* cubic diamond (carbon), substitutional B adjacent to substitutional S, charge 0, spin 1/2, about Cs symmetry, nucleus: S with 3 C at 1.70 to 1.76 Å and 1 B at 1.72 Å, part of the defect and with the most spin: DFT-HSE06 (remark: the sign means little, as η is near 1) CQ(³³S) 16.9 MHz, asymmetry parameter of the electric-field-gradient (EFG) tensor 0.96
* 4H-SiC(000-1):H (one H per top C atom) following adsorption of 1.0 HF per square nanometre, reaction HF(g) → HF(surface, split or whole), 0.98 nm² cell: (RPA+rSE)@PBEsol//r2SCAN+rVV10 (remark: r2SCAN+rVV10 missed its lab check on metals; a rebuilt layer, which a real surface needn't reach; on the hexagonally stacked one of this polytype's two terraces) average reaction energy from zero to this coverage -0.93 eV
* a-InGaZnO4 at a low density of 5.24 g/cm³, In atom (bonded to 5 O; 3.42 Å from the defect) at interstitial H (charge +1; as a hydroxyl; nearest metals Zn at 2.5 Å, Zn at 2.6 Å, Ga at 3.3 Å, Zn at 3.4 Å and In at 3.4 Å): DFT-r2SCAN (remark: such values missed their lab check, which had only other elements; a learned potential made the glass; includes a lasting rearrangement of the glass) C_Q(¹¹⁵In) 212 MHz, EFG tensor asymmetry 0.83
* HI(ads) on Ir(111) (1.9 CH3C5H4/nm² preadsorbed), 1.61 nm² cell: rev-vdW-DF2 Bader charge on the adsorbate (net) 0.14 e, work function shift upon adsorption -0.20 eV, maximum harmonic vibrational wavenumber of the adsorbate 1879 cm-1
* bare (110)-oriented surface of rutile-structured SnO2, C atom (in C5HF6O2; bonded to O and 2 C; one of 2 alike) of reacted hexafluoroacetylacetone (enol) (split into C5HF6O2 (on Sn) and H (on O)), coverage 0.78 per nm²: r2SCAN ΔSCF on r2SCAN+rVV10 geometries (remark: not checked against measurements; other products may be lower; less sure, as electrons probably drifted into a level that the hole pulls down) core-level C 1s binding-energy shift (relative to C bonded to O and 2 C in gaseous Hhfac, a mean over 2 such atoms) -1.02 eV, final-state (screening) part of the C 1s shift (relative to C bonded to O and 2 C in gaseous Hhfac, a mean over 2 such atoms) -1.68 eV
* a-In–Ga–Zn–O with cation ratio In:Ga:Zn = 1:2:1, Ga atom (bonded to 4 O at 1.82 to 1.86 Å), defect-free, quenched sample 7: r2SCAN with semicore states (remark: such values missed their lab check; a learned potential made the glass) C_Q (e²qQ/h) of ⁷¹Ga 12.9 MHz
* aluminium antimonide [F-43m], Ge substituting for Al at the Sb core of a 30° Shockley partial, Burgers vector 1/6⟨112⟩, line along ⟨110⟩, glide plane (111), core structure: glide set, with its core atoms paired along the line, one defect per 17.5 Å of line: DFT-r2SCAN (remark: not checked against measurements; includes the potential of a charged line, which depends on the cell) Fermi level above the bulk VBM at which the defect at the core changes between charge states +1 and -1 0.56 eV
* amorphous Ga-Zn-O with Ga:Zn = 5:1, Ga atom (bonded to 5 O; 3.67 Å from the defect) at interstitial H (charge -1; as H on metal; nearest metals Ga at 1.6 Å, Ga at 2.1 Å, Ga at 2.5 Å, Ga at 3.0 Å and Ga at 3.7 Å): DFT-r2SCAN (remark: not checked against measurements; a learned potential made the glass; usually not the lowest form at this charge; includes a lasting rearrangement of the glass; without the cell's charged background, about 0.2 eV higher per unit of positive charge; with the core hole its sign may differ) initial-state Ga 1s binding energy relative to the average for gallium in the defect-free film 0.37 eV, initial-state contribution to the Ga 1s binding energy shift, referenced to the same atom with no defect present 0.06 eV
* a bilayer of ZrSSe (S-Zr-Se from the bottom) on SnSe2 in AbC AbC stacking, sites lettered from the bottom, anions in capitals, strained to a common lattice: r2SCAN+rVV10 (remark: not checked against measurements) valence-band maximum (VBM) aligned to the vacuum above the slab (at a fraction 0.24 of the Γ→M line) -6.301 eV, layer-resolved VBM weight (layer 1, numbered bottom to top) 99 %, layer-resolved VBM weight (layer 2, numbered bottom to top) 1 %, CB edge position (M point) vs. top vacuum level -5.328 eV, CBM weight on layer 1 from the bottom 54 %, CBM weight on layer 2 from the bottom 46 %
* N on O's site with added H near the interface of amorphous Al2O3 on amorphous InGaZnO4, 2.5 Å into the amorphous InGaZnO4 from interface 1: DFT-r2SCAN (remark: one site in one model; a metastable level in HSE06; the glass itself may hold the carrier; the passivant doesn't stay bonded at the defect; includes a wider rearrangement of the stack; an unsure charge correction; the same calculation in HSE06 missed its lab check) trap energy ET − EV for the +6/+5 transition, with respect to the a-InGaZnO4 valence band 1.11 eV
* TS for In-O bond rupture in InCl2(H2O)-OIn(OH)2(H2O) (cluster model of In2O3) by aqueous OH⁻, 3 further explicit waters, etchant at 1 mol/L, hydrolysis; at this point: In-O breaks: ωB97M-V/SMD//B3LYP-D4 In-O Wiberg bond order (bond to the leaving group) 0.07, partial charge on the central In from IAO population analysis 1.31 e, q_IAO(leaving O) -0.99 e
* amorphous In-Ga-O with In:Ga = 1:5, O atom (bonded to 3 Ga; to 4 Ga without the defect; 2.92 Å from the defect) at an O vacancy (charge 0; the missing O was bonded to 3 Ga; nearest metals Ga at 1.4 Å, Ga at 1.7 Å, Ga at 2.1 Å, Ga at 3.1 Å and Ga at 3.6 Å): DFT-r2SCAN (remark: such values missed their lab check; a learned potential made the glass) ¹⁷O C_Q 5.24 MHz, EFG tensor asymmetry 0.37